Simulation summary

C14H13NO3S (P-1, No. 2)
functional: HSE06
calculated minimum direct band gap: 3.77 eV
calculated band gap including spin-orbit coupling: 3.67 eV

Fe9 Mo2 Sc1 (R-3m, No. 166)
functional: r²SCAN
remark: metallic, and in good metals electrons carry most of the heat
ratio of bulk to shear moduli (K/G): 1.79
longitudinal sound velocity vL: 6.14 km s⁻¹
speed of sound (transverse waves): 3.47 km s⁻¹
Debye velocity: 3.86 km s⁻¹
θ_Debye: 486 K
κL,min: 1.3 W m-1 K-1

Ca3 Cl8 In2 (C2/m, No. 12)
functional: r2SCAN+rVV10 shifted to the HSE06 gap
threshold energy for direct absorption of 1 per micrometer: 4.75 eV
calculated blueshift of the absorption onset from the bandgap: 0.03 eV
threshold energy for direct absorption of 10 per micrometer: 4.83 eV
absorption coefficient at 589 nm from direct transitions: 0.00 per μm
photovoltaic efficiency limit of a 0.5 μm film from direct optical transitions: 0.0 %

Mg2 Mn1 Pd4 Sb1 (R-3m, No. 166)
functional: r²SCAN
shear modulus G: 38.0 GPa
Young's modulus: 103 GPa
lateral contraction ratio ν: 0.36
calculated density: 8.34 g cm⁻³
bulk modulus under hydrostatic loading: 120 GPa
universal elastic anisotropy index: 2.5

C3 Nb4 S1 (P63/mmc, No. 194)
functional: r²SCAN
width of the photon-energy range with hyperbolic dispersion: 0.00 eV
mean imaginary dielectric constant ε₂ due to interband transitions at wavelengths of 800 to 2500 nm: 41

AgAlSn (P21/m)
functional: r²SCAN
enthalpy of formation: 0.1 eV/atom

TaNb4Mn5 (P4/mmm)
functional: r²SCAN
reflectivity at 450 nm: 62 %
reflectivity at 550 nm: 63 %
reflectivity at 633 nm: 62 %
reflectivity at 650 nm: 61 %

Ag1 In1 Pd1 Sc1 (F-43m, No. 216)
functional: r²SCAN
imaginary dielectric function ε2 (interband only) at 3 eV: 11
imaginary dielectric function ε2 (interband only) at 5 eV: 10